Computed values

Crystal, System, Method, Remark, Work function [eV]
zirconium silicon telluride, two-dimensional (2D) nanosheet, LAK, doubtful, 4.79
niobium tungsten telluride NbWTe4, two-dimensional (2D) nanosheet, DFT (LDA), -, 5.26
hafnium zirconium titanium selenide HfZrTi2Se8, "two-dimensional (2D) nanosheet, uniaxial strain of +0.5% in the sheet plane, transverse to the shortest primitive vector", DFT-PBEsol, -, 5.32
tungsten molybdenum rhenium sulfide WMo2ReS8, two-dimensional (2D) nanosheet, r2SCAN+rVV10, -, 4.24
NpSO5, "sheet, +2.4% biaxial strain in its plane", DFT-PBEsol, doubtful, 6.43
osmium rhenium oxide OsReO6, "two-dimensional (2D) nanosheet, in-plane ε_xx = ε_yy = +3.2%", DFT-PBEsol, doubtful, 6.19
H2CoO2, "two-dimensional (2D) nanosheet, magnetic moments in a 120° arrangement", rev-vdW-DF2, -, 2.20
tungsten rhenium selenide WReSe4, two-dimensional (2D) nanosheet, DFT (LDA), -, 4.49
CuCl2, "sheet, +2.4% uniaxial strain in its plane, at right angles to a shortest lattice vector, other dimensions held", DFT (LDA), doubtful, 6.75
SnSeTe, two-dimensional (2D) nanosheet, r2SCAN+rVV10, doubtful, 5.55
Si5P, "two-dimensional (2D) nanosheet, in the As5P lattice", DFT-HSE06, doubtful: this k-mesh is coarse for a metal, 4.43
WReSeS3, sheet, DFT-PBEsol, doubtful, 4.19
chromium bismuth sulfide CrBiS4, two-dimensional (2D) nanosheet, DFT-PBEsol, -, 6.18
americium(III) oxychloride, two-dimensional (2D) nanosheet, DFT-r2SCAN, doubtful, 5.48
GeSeTe, "two-dimensional (2D) nanosheet, in-plane ε_xx = ε_yy = +1%", PBEsol+SOC, doubtful, 5.20
molybdenum rhenium sulfide MoReS4, two-dimensional (2D) nanosheet, DFT (LDA), -, 4.71
Ge2S3Te, "sheet, -1.6% biaxial strain in its plane", SCAN+rVV10, doubtful, 5.26
palladium niobium selenide PdNb2Se6, "two-dimensional (2D) nanosheet, in the PdNb2S6 lattice", DFT-PBEsol, -, 5.04
CrAsS4, two-dimensional (2D) nanosheet, DFT-PBEsol, -, 5.81
NbS2, "sheet, +1% uniaxial strain in its plane, at right angles to a shortest lattice vector", DFT-r2SCAN, -, 5.41
titanium tin selenide TiSn3Se8, two-dimensional (2D) nanosheet, DFT (LDA), -, 5.79
titanous chloride, two-dimensional (2D) nanosheet, DFT-PBEsol, -, 5.12
SnZrS2Se2, sheet, HSEsol, doubtful, 6.29
vanadium oxymonochloride, "two-dimensional (2D) nanosheet, in-plane ε_xx = ε_yy = +4.8%", WC, -, 5.57